First-principles data

Crystal  Case  Method  Nearest-neighbor Sc–Ta distance [Å]  Sheet distortion energy (E$_{dist}$) [eV]
one Sc atom on a free-standing 1H-TaS$_{2}$ sheet with an O impurity on one S site of the upper surface  TS for passing through the sheet  rev-vdW-DF2  2.79  5.38